{"compound": "Cs2C2O4", "space_group": "P21/c", "method": "r²SCAN shifted to the HSE06 gap", "refractive index in the long-wavelength limit": 1.60, "clamped-ion dielectric permittivity ε(∞)": 2.55, "refractive index at 589 nm": 1.61, "Δn(λ → ∞)": 0.022, "birefringence value (Δn) at λ = 589 nm": 0.024, "Abbe number": 55}